Computed values

W self-diffusion along the Σ5 (001) twist grain boundary in bcc W | DFT (r2SCAN) (remark: this method missed its lab check) | migration barrier of the W vacancy (along [310]) 0.80 eV | migration barrier of the W vacancy (along [-130]) 0.80 eV | migration barrier of the W self-interstitial (along [310]) 0.47 eV | migration barrier of the W self-interstitial (along [-130]) 0.47 eV